Computed values

Task: estimate the HSE06 + Boltzmann transport with a constant mean free path result for Nb2CAs MAX phase [P6_3/mmc] (after r2SCAN structural relaxation) (remark: not checked against measurements).
Answer: Δρ_⊥/ρ_0 (orbital, averaged over three axes, Bλ = 100 T·nm) 0.77 %, Δρ_⊥/ρ_0 (orbital, averaged over three axes, Bλ = 1000 T·nm) 26 %, longitudinal orbital magnetoresistance Δρ/ρ at Bℓ = 100 T nm, averaged over three axes 0.49 % and longitudinal orbital magnetoresistance Δρ/ρ at Bℓ = 1000 T nm, averaged over three axes 14 %

Q: What does LAK + Boltzmann transport with a constant mean free path give for TaRhTe4 [Pmn2_1] (crystal structure from r²SCAN, cell edges a, b, c in order of increasing length) (remark: not checked against measurements; without dispersion, so weakly bound layers or chains may lie too far apart; its Fermi surface is small, so slight doping could change this greatly)?
A: The Δρ_⊥/ρ_0 (orbital, averaged over three axes, Bλ = 100 T·nm) is 5.0 %, the Δρ_⊥/ρ_0 (orbital, averaged over three axes, Bλ = 1000 T·nm) is 190 %, the longitudinal orbital magnetoresistance Δρ/ρ at Bℓ = 100 T nm, averaged over three axes is 1.2 % and the longitudinal orbital magnetoresistance Δρ/ρ at Bℓ = 1000 T nm, averaged over three axes is 7.3 %.